DFT results

1. cycloocta-1,5-diene adlayer on Rh(211), 1.07 nm² cell, cod: 1,5-cyclooctadiene: rev-vdW-DF2 (remark: not checked against measurements) adsorption energy per adsorbate averaged over the adlayer, 0.9 per square nanometre, negative if bound -2.73 eV, adsorption energy per adsorbate averaged over the adlayer, 1.9 per square nanometre, negative if bound -2.51 eV, adsorption energy per adsorbate averaged over the adlayer, 2.8 per square nanometre, negative if bound -2.08 eV